the aqueous equilibrium [Co(HSO4)(H2O)5]²⁺ ⇌ [Co(SO4)(H2O)5]⁺ + H⁺ (ligand, in any protonation state: sulfate) was studied in ωB97M-V/C-PCM//B3LYP-D4 with no outer waters and a literature proton hydration energy (remark: the same calculation in ωB97M-V/SMD missed its lab check), where its pKa at 25 °C equals -15.5. the acid ionization [Ag(CH2N5)(H2O)](aq) ⇌ H⁺(aq) + [Ag(CH2N5)(OH)]⁻(aq) (ligand, in any protonation state: 5-aminotetrazolate) was studied in DLPNO-CCSD(T)/CBS//B3LYP-D4 plus ωB97M-V/SMD solvation with no outer waters and a literature proton hydration energy (remark: the same calculation in ωB97M-V/SMD missed its lab check; the method's mean absolute error on like measurements is 4.4 log units), where its pKa at 25 °C equals 11.1.